Simulation summary

formula  system  functional  remark  result
polar orthorhombic ZrO$_2$ with Ce substituting for 6.25% of the cations  (001)-oriented film at 0% biaxial strain, single Zr$_{30}$Ce$_2$O$_{64}$ special quasirandom structure  r2SCAN+rVV10  -  cell volume per cation 34.38 Å3; mean polar displacement of the anions from their fluorite sites 0.278 Å; average biaxial film stress σ$_f$ (compressive negative) 0.0 GPa
Mg-doped polar orthorhombic ZrO$_2$ (Pca2₁) with Mg on 3.12% of cation sites and charge-compensating vacancies on 1.56% of O sites  (001)-oriented film at +1% biaxial strain, single Zr$_{31}$MgO$_{63}$ special quasirandom structure, lowest unconstrained polarization-switching path found for 32 formula units  r2SCAN+rVV10  -  V‡ per cation site 34.52 Å3; computed band gap (at the transition state) 4.10 eV
gadolinium-doped wurtzite GaN (4.17% of cation sites)  zero pressure, single Ga$_{46}$Gd$_2$N$_{48}$ SQS realization, lowest switching path found with all atoms free to move independently, 48 f.u.  r2SCAN+rVV10  4f levels left out  V‡ per cation site 23.75 Å3; ratio of lattice constants c/a at the transition state 1.654; computed band gap (at the transition state) 2.15 eV
wurtzite AlN with Gd on 8.33% of the cation sites  (0001) film at -1% biaxial strain, one quasi-random Al44Gd4N48 cell, uniform polarization reversal through the layered hexagonal structure  r2SCAN+rVV10  4f levels left out  V‡ per cation site 19.74 Å3; ratio of lattice constants c/a at the transition state 1.477; computed band gap (at the transition state) 2.96 eV
Sr-doped polar orthorhombic ZrO$_2$ (Pca2₁) with Sr on 3.12% of cation sites and charge-compensating vacancies on 1.56% of O sites  film orientation (111), biaxial strain -2%, one Zr$_{31}$SrO$_{63}$ SQS, switching path: uniform, via tetragonal  r2SCAN+rVV10  -  V‡ per cation site 33.67 Å3; computed band gap (at the transition state) 4.00 eV
monoclinic (P21/c) HfO2 with Ce on 6.25% of the cation sites  clamped to the polar phase's (111) plane at +1% biaxial strain, in its own lowest orientation, one quasi-random Hf30Ce2O64 cell  r2SCAN+rVV10  the monoclinic phase is strongly distorted  cell volume per cation 35.73 Å3; average biaxial film stress σ$_f$ (compressive negative) 4.4 GPa
sphalerite-structure Al$_{0.67}$Sc$_{0.33}$N:(Mg,Ti) with 8.33 at.% Mg and 8.33 at.% Ti relative to all cations  0 GPa, Al$_{24}$Sc$_{16}$Ti$_4$Mg$_4$N$_{48}$ quasirandom supercell, single configuration  r2SCAN+rVV10  -  cell volume per cation 23.97 Å3
boron-doped wurtzite GaN (16.7% of cation sites)  (0001)-oriented film at -1% biaxial strain, single Ga$_{40}$B$_8$N$_{48}$ special quasirandom structure, lowest unconstrained polarization-switching path found for 48 formula units  r2SCAN+rVV10  -  V‡ per cation site 20.84 Å3; ratio of lattice constants c/a at the transition state 1.714; computed band gap (at the transition state) 2.79 eV
Y-doped layered hexagonal AlN (50% of cation sites, layers held flat)  0 GPa, Al$_{24}$Y$_{24}$N$_{48}$ quasirandom supercell, single configuration  r2SCAN+rVV10  -  cell volume per cation 26.93 Å3; axial ratio 1.290
Hf$_{0.75}$Zr$_{0.25}$O$_2$, polar orthorhombic Pca21 structure, O sublattice 1.56% vacant with no charge compensation  stress-free, single Hf$_{24}$Zr$_8$O$_{63}$ special quasirandom structure, collective polarization reversal through the Pbcm intermediate with oxygen crossing the cation planes  r2SCAN+rVV10  -  V‡ per cation site 32.27 Å3; computed band gap (at the transition state) 2.27 eV
La-doped antipolar orthorhombic Pbca ZrO$_2$ with 6.25% La on the cation sites and 1.56% charge-compensating O vacancies on the O sites  0 GPa, Zr$_{30}$La$_2$O$_{63}$ quasirandom supercell, single configuration  r2SCAN+rVV10  -  cell volume per cation 34.31 Å3
La,Sc-codoped polar orthorhombic (Pca2_1) Hf$_{0.5}$Zr$_{0.5}$O$_2$ with La on 3.12% and Sc on 3.12% of the cation sites and compensating vacancies on 1.56% of the O sites  0 GPa, Hf$_{15}$Zr$_{15}$LaScO$_{63}$ quasirandom supercell, single configuration  r2SCAN+rVV10  -  cell volume per cation 33.74 Å3; mean polar displacement of the anions from their fluorite sites 0.279 Å
wz-AlN:Zn,Sn with 12.5% Zn and 12.5% Sn as percentages of all cation sites  0 GPa, Al$_{36}$Zn$_6$Sn$_6$N$_{48}$ quasirandom supercell, single configuration  r2SCAN+rVV10  -  cell volume per cation 22.18 Å3; axial ratio 1.607; average internal structural parameter u 0.3810
lutetium-doped wurtzite AlN (33.3% of cation sites)  (0001)-oriented film at -2% biaxial strain, single Al$_{32}$Lu$_{16}$N$_{48}$ special quasirandom structure  r2SCAN+rVV10  -  cell volume per cation 23.81 Å3; axial ratio 1.609; average internal structural parameter u 0.3829; average biaxial film stress σ$_f$ (compressive negative) -5.9 GPa
polar orthorhombic ZrO$_2$ with Ge substituting for 9.38% of the cations  σ = 0, one Zr$_{29}$Ge$_3$O$_{64}$ SQS supercell, coherent polarization reversal with polar/spacer layer exchange  r2SCAN+rVV10  the polar phase is strongly distorted  V‡ per cation site 33.78 Å3; computed band gap (at the transition state) 4.56 eV
sphalerite-structure GaN:(Ca,Hf) with 16.7 at.% Ca and 16.7 at.% Hf relative to all cations  0 GPa, Ga$_{32}$Ca$_8$Hf$_8$N$_{48}$ quasirandom supercell, single configuration  r2SCAN+rVV10  -  cell volume per cation 25.68 Å3
ZrO$_2$:La (Pca2₁, La on 6.25% of cation sites, 1.56% of O sites vacant for charge balance), dopants filling adjacent (010) cation planes in turn  unstrained Zr$_{30}$La$_2$O$_{63}$ supercell  r2SCAN+rVV10  -  cell volume per cation 34.55 Å3; mean polar displacement of the anions from their fluorite sites 0.275 Å
ZrO$_2$:La (Pca2₁, La on 12.5% of cation sites, 3.12% of O sites vacant for charge balance), dopants filling adjacent (010) cation planes in turn  stress-free conditions, Zr$_{28}$La$_4$O$_{62}$ computational cell, 32 formula units reversing polarization by the lowest-barrier unconstrained path located  r2SCAN+rVV10  -  V‡ per cation site 35.37 Å3; computed band gap (at the transition state) 3.99 eV
polar orthorhombic Hf$_{0.5}$Zr$_{0.5}$O$_2$ with Ge substituting for 9.38% of the cations  0 GPa, Zr$_{15}$Hf$_{14}$Ge$_3$O$_{64}$ quasirandom supercell, single configuration  r2SCAN+rVV10  -  cell volume per cation 33.38 Å3; mean polar displacement of the anions from their fluorite sites 0.213 Å
Al-doped antipolar orthorhombic Pbca Hf$_{0.5}$Zr$_{0.5}$O$_2$ with 6.25% Al on the cation sites and 1.56% charge-compensating O vacancies on the O sites  epitaxially strained to the (001) plane of the polar phase at -1% biaxial strain, in its own lowest-energy orientation, single Hf$_{15}$Zr$_{15}$Al$_2$O$_{63}$ SQS  r2SCAN+rVV10  -  cell volume per cation 32.72 Å3; average biaxial film stress σ$_f$ (compressive negative) -2.5 GPa
zinc blende GaN with Zn on 4.17% of the cation sites and Zr on 4.17% of the cation sites  stress-free, one quasi-random Ga44Zn2Zr2N48 cell  r2SCAN+rVV10  -  cell volume per cation 23.01 Å3
magnesium-doped bulk ZnO in the graphite-like hexagonal phase (sheets held planar, 25% total doping on a cation basis, alternating doped and undoped sheets)  unstrained Zn$_{36}$Mg$_{12}$O$_{48}$ supercell  r2SCAN+rVV10  -  cell volume per cation 22.25 Å3; axial ratio 1.263
Sc-doped layered hexagonal GaN (50% of cation sites, layers held flat)  Ga$_{24}$Sc$_{24}$N$_{48}$ SQS supercell, one configuration, coherent with wurtzite (0001) at +3% biaxial strain  r2SCAN+rVV10  -  cell volume per cation 23.93 Å3; axial ratio 1.306; average biaxial film stress σ$_f$ (compressive negative) -3.8 GPa
Yb-doped rocksalt GaN with 16.7% of the cation sites substituted  0 GPa, Ga$_{40}$Yb$_8$N$_{48}$ quasirandom supercell, single configuration  r2SCAN+rVV10  -  cell volume per cation 20.34 Å3